Calculated properties

## baddeleyite-type HfO2, Zr_Hf–Nb_Hf complex, charge 0, spin 1/2, about C1 symmetry, nucleus: Hf with 7 O at 2.05 to 2.25 Å, 3.45 Å from the atom with the most spin
r²SCAN on HSE06 geometries results
remark: hardly checked against measurements for such a metal; the isotropic part lacks core polarization
isotropic ¹⁷⁷Hf hyperfine coupling a: 8.01 MHz
axial ¹⁷⁷Hf hyperfine coupling b (A∥ = a + 2b): -0.19 MHz

## amorphous Ga-Zn oxide (Ga:Zn = 1:1), O atom (bonded to 1 Ga and 3 Zn at 1.85 to 2.16 Å), defect-free, quenched sample 8
LAK on r²SCAN geometries results
remark: such values missed their lab check; a learned potential made the glass
quadrupole coupling C_Q of ¹⁷O: 2.57 MHz

## atomic S adsorbate on the TiSi (210) facet terminated by both Si and Ti, axes b < c < a, 1.0 S atoms/nm², most stable site
rev-vdW-DF2 results
vibrational frequency of S in the fixed host (lowest of three modes): 183 cm⁻¹
vibrational frequency of S in the fixed host (middle of three modes): 207 cm⁻¹
vibrational frequency of S in the fixed host (highest of three modes): 334 cm⁻¹

## decomposition of surface-bound Si2H6 to surface-bound SiH3SiH2 and H on Si-terminated PtSi(011) (b < a < c) bearing an Si precoverage of 15.8 per nm², periodic surface cell of 1.58 square nanometres
r²SCAN+rVV10//rev-vdW-DF2 results
remark: the same calculation in rev-vdW-DF2 missed its lab check on clean surfaces' barriers; the search may have missed a lower arrangement of the layer
activation barrier from the adsorbed reactant: 0.65 eV
energy of the transition state relative to the gas-phase reactant: 0.25 eV